Simulation summary

With LAK, we obtain for a (11-20)-oriented trigonal As2 Ga3 Sb1 surface (space group P3m1) (8.4 Å thick layer) (remark: doubtful: it includes the strain energy of another functional's geometry) a surface energy of 0.57 J m-2.

Calculations on a (010)-oriented orthorhombic Mo1 Ti1 surface (space group Cmmm) (7.0 Å thick layer) with PBE yield a surface energy of 2.20 J m-2.

With r²SCAN, we obtain for the (100) surface of CaSb2 (space group Cmcm) (6.8 Å film) (remark: doubtful: it includes the strain energy of another functional's geometry) a surface energy of 0.76 J m-2.

With PBE, we obtain for the (010) surface of GaAl2As2Sb (space group Cm) (8.4 Å film) a surface energy of 0.57 J m-2.

With LDA, we obtain for a (100)-oriented tetragonal ZrAl3 surface (6.0 Å thick layer) (remark: doubtful: it includes the strain energy of another functional's geometry) a surface energy of 1.97 J m-2.

Calculations on a (11-20)-oriented hexagonal Al1 Si1 Sr1 surface (space group P-6m2) (6.4 Å thick layer) with r2SCAN+D4 (remark: doubtful: it includes the strain energy of another functional's geometry) yield a surface energy of 1.05 J m-2.

With PET-OMAD-S (machine-learned potential), we obtain for a (11-20)-oriented rhombohedral C1 Hf1 N1 Zr1 surface (space group R3m) (4.9 Å thick layer) a surface energy of 3.46 J m-2.

Calculations on a (001)-oriented monoclinic Bi1 Ga1 O3 surface (space group C2/m) (20.7 Å thick layer) with MACE-MPA-0+D3(BJ) (machine-learned potential) yield a surface energy of 0.70 J m-2.

With PBE, we obtain for a (010)-oriented beta-NaFeO2-type ZnGeN2 surface (9.7 Å thick layer) a surface energy of 1.56 J m-2.

With PBEsol, we obtain for a (010)-oriented orthorhombic ordered Sn0.5Ge0.5O2 surface (space group P2_12_12) (10.2 Å thick layer) (remark: doubtful: it includes the strain energy of another functional's geometry) a surface energy of 1.38 J m-2.

With LDA, we obtain for a (11-20)-oriented rhombohedral Ge1 Ni1 surface (space group R-3m) (5.6 Å thick layer) a surface energy of 1.13 J m-2.

With MACE-MPA-0 (machine-learned potential), we obtain for a (010)-oriented orthorhombic O5 Ta2 surface (space group Pmmn) (19.7 Å thick layer) (remark: doubtful) a surface energy of 0.69 J m-2.

Calculations on the (100) surface of C54 TiSi2 (space group Fddd) (6.0 Å film) with r²SCAN (remark: doubtful: it includes the strain energy of another functional's geometry) yield a surface energy of 2.20 J m-2.

With PET-OMat-S (machine-learned potential), we obtain for a (010)-oriented orthorhombic S1 Sn1 surface (space group Pnma) (8.0 Å thick layer) a surface energy of 0.29 J m-2.

Calculations on a (110)-oriented fluorite-type NiSi2 surface (7.6 Å thick layer) with PBE (remark: doubtful: it includes the strain energy of another functional's geometry) yield a surface energy of 1.14 J m-2.

Calculations on the (001) surface of MnAs (space group Pnma) (6.0 Å film) with rev-vdW-DF2 (remark: doubtful: it includes the strain energy of another functional's geometry) yield a surface energy of 1.58 J m-2.

With PBEsol, we obtain for the (110) surface of D03 Fe3Ga (space group Fm-3m) (4.0 Å film) a surface energy of 2.17 J m-2.

Calculations on the (010) surface of NaHS (space group P21/m) (9.0 Å film) with r2SCAN+D4 (remark: doubtful: it includes the strain energy of another functional's geometry) yield a surface energy of 0.37 J m-2.

With PBE, we obtain for a (001)-oriented monoclinic Ge2 Ni1 Ru1 surface (space group P2_1) (4.7 Å thick layer) (remark: doubtful: it includes the strain energy of another functional's geometry) a surface energy of 1.07 J m-2.

With r2SCAN+rVV10, we obtain for a (010)-oriented orthorhombic Mo2 Nb1 W1 surface (space group Cmm2) (4.5 Å thick layer) a surface energy of 3.20 J m-2.

Calculations on a (11-20)-oriented rhombohedral LiNbO3 surface (space group R3c) (5.1 Å thick layer) with PET-OMat-S (machine-learned potential) yield a surface energy of 0.75 J m-2.

Calculations on a (001)-oriented B20 MnSi surface (space group P2_13) (4.5 Å thick layer) with BLYP (remark: doubtful: it includes the strain energy of another functional's geometry) yield a surface energy of 1.40 J m-2.

With PBE, we obtain for a (001)-oriented monoclinic Pd1 Pt1 Te2 surface (space group C2/m) (13.6 Å thick layer) a surface energy of 0.59 J m-2.

With LDA, we obtain for the (110) surface of SrCaPBr (space group P4/mmm) (9.2 Å film) (remark: doubtful: it includes the strain energy of another functional's geometry) a surface energy of 0.42 J m-2.